DFT results

[MACE-MPA-0+D3(BJ) (machine-learned potential)] monoclinic NbO4Y (P2/c): bulk modulus K = 151 GPa